Calculated properties

When the AlFe₂LaO₆(100) surface in #44 (film 11.1 angstroms in thickness) is calculated with GGA-PBEsol, the magnetic moment is 0.62 μ_B/atom.
We ran GGA-PBEsol on Co₈Ti in #139 and found that its magnetic moment is 1.15 μ_B/atom.